First-principles data

At the B2GP-PLYP-D3(BJ)//ωB97X-D3(BJ) level, the gas-phase dissociative ionization e⁻ + ZnEt(CF3) → Zn(CF3) + C2H5⁺ + 2 e⁻ (remark: not checked against measurements) shows a thermodynamic energy threshold E_thr at 0 K of 10.94 eV. According to scalar-relativistic MP2, the Se–Nb pair (neutral atoms, isolated) (lowest electronic state found, head-on collision, vs. center-of-mass energy) (remark: not checked against measurements) has an apsis of the collision at 1 eV of 1.744 Å, an apsis of the collision at 3 eV of 1.693 Å, an apsis of the collision at 10 eV of 1.572 Å, an apsis of the collision at 30 eV of 1.386 Å, an apsis of the collision at 300 eV of 0.866 Å and an apsis of the collision at 1000 eV of 0.624 Å. At the DFT (LDA) level, wurtzite GaN co-doped with Zn (4.17% of cation sites) and Ge (4.17% of cation sites) (cell and ions relaxed to zero stress, single Ga₄₄Zn₂Ge₂N₄₈ SQS cell) (remark: not checked against measurements) shows a stiffened longitudinal acoustic velocity along c of 8.10 km/s. At the LAK level, C16 Zr₂Ni in I4/mcm (r2SCAN-optimized geometry) shows a vF (Fermi-surface average) of 2.92 ×10⁵ m/s.